Simulation summary

[r2SCAN on r2SCAN+rVV10 geometries] densified a-SiO₂, reaction Si-O + H2 → Si-H + H-O of one molecule with one Si-O bond, at one Si–O–Si linkage of 124°, 1.65 Å breaking bond selected for a low-energy final state, target Si bonded to 4 O, leaving O to 2 Si (remark: not checked against measurements; the glass is a bond-switching model): ΔE(free molecule + empty glass → pre-reaction complex) = 0.30 eV
[PBE0-D3(BJ) on r2SCAN+rVV10 geometries] non-crystalline Al₂SiO₅, reaction Al-O + HBr → Al-Br + H-O of one molecule with one Al-O bond, single site chosen for a low-energy TS and product: bond length 1.92 Å, Al under attack bound to 5 O, departing O bound to 3 Al with angles of 124° and 127° to that bond (remark: not checked against measurements; a learned potential made the glass; the search is unsure in glasses with a metal): ΔE(free molecule + empty glass → pre-reaction complex) = -0.62 eV
[r2SCAN on r2SCAN+rVV10 geometries] amorphous SiBCN with 8% H (modelled as Si28B24N54C8H10), reaction Si-N + CH3OH → Si-OCH3 + H-N of one molecule with one Si-N bond, at one 1.75 Å bond picked as typical, with the attacked Si bonded to 4 N, and the leaving N to 3 Si at angles of 99° and 125° to the bond (remark: not checked against measurements; the glass is a bond-switching model; this glass's gap and easiest reactions may be those of defects): ΔE(free molecule + empty glass → pre-reaction complex) = -0.54 eV
[rev-vdW-DF2 on r2SCAN+rVV10 geometries] amorphous InGaZnO4, reaction Zn-O + H2 → Zn-H + H-O of one molecule with one Zn-O bond, at one 1.99 Å bond picked for a low product, with the attacked Zn bonded to 4 O, and the leaving O to 1 Ga, 1 Zn and 1 In at angles of 100° and 116° to the bond (remark: not checked against measurements; a learned potential made the glass; other bonds change too; the search is unsure in glasses with a metal; includes a lasting rearrangement of the glass): ΔE(free molecule + empty glass → pre-reaction complex) = 0.89 eV
[PBE0-D3(BJ) on r2SCAN+rVV10 geometries] amorphous hydrogenated silicon with 10 at.% hydrogen content (simulated as H₁₂Si₁₀₈), reaction Si-H + NH3 → Si-NH2 + H2 of one molecule with one Si-H bond, attack on Si at one representative 1.5 Å bond, its nearest-neighbour distances being 1.50 Å to H and 2.35, 2.36 and 2.36 Å to Si, with the outgoing H attached to 1 Si (remark: not checked against measurements; a learned potential made the glass; some cells of the glass have a lower form): ΔE(free molecule + empty glass → pre-reaction complex) = 0.99 eV
[r2SCAN on r2SCAN+rVV10 geometries] SiO₂ glass with six Si atoms per OH group (represented by Si₃₆O₇₅H₆), reaction Si-OH + H2S → Si-SH + H2O of one molecule with one Si-OH bond, attack on the Si of one SiO4 unit, at a 1.62 Å bond selected for a low-lying product, leaving O attached to 1 H and 1 Si at an angle of 118° (remark: not checked against measurements; the glass is a bond-switching model): ΔE(free molecule + empty glass → pre-reaction complex) = -0.35 eV
[rev-vdW-DF2 on r2SCAN+rVV10 geometries] sp²-bonded amorphous phase of BN, reaction B-N + HBr → B-Br + H-N of one molecule with one B-N bond, scission of a representative 1.44 Å bond, with 3 N around the attacked boron and 3 B around the leaving nitrogen, whose other bonds lie 110° and 119° from it (remark: not checked against measurements; the glass is a bond-switching model): ΔE(free molecule + empty glass → pre-reaction complex) = 0.49 eV
[r2SCAN on r2SCAN+rVV10 geometries] amorphous carbon-doped silicon oxide (SiCOH) with a methyl/Si molar ratio of one third (represented by Si₃₀C₁₀O₅₅H₃₀), reaction Si-CH3 + HBr → Si-Br + CH4 of one molecule with one Si-CH3 bond, at one 1.84 Å Si–C linkage selected for a low-energy saddle point, target Si bonded to 3 O and 1 C, leaving C to 3 H and 1 Si, with Si–C–X angles of 111°, 111° and 111° (remark: not checked against measurements; the glass is a bond-switching model): ΔE(free molecule + empty glass → pre-reaction complex) = -0.15 eV